First-principles data

[SevenNet-l3i5 (machine-learned potential)] InGaO3 (No. 221): E_f = -1.10 eV/atom
[PBEsol] MgCu2ZnO4 (P3m1): E_f = -1.24 eV/atom
[PET-OMAD-S (machine-learned potential)] Y2InP3 (P-6m2): E_f = -0.94 eV/atom
[rev-vdW-DF2] Ti2S3Se (No. 156): E_f = -1.38 eV/atom
[MACE-MPA-0 (machine-learned potential)] WSiC2 (No. 186): E_f = 0.16 eV/atom
[PET-OMat-S (machine-learned potential)] MgAuP (No. 189): E_f = -0.31 eV/atom
[PBEsol] B12PbGe (P4/mmm) (remark: doubtful: it includes the strain energy of another functional's geometry): E_f = 0.24 eV/atom
[PET-OMat-S (machine-learned potential)] Al4P3Sb (No. 8): E_f = -0.46 eV/atom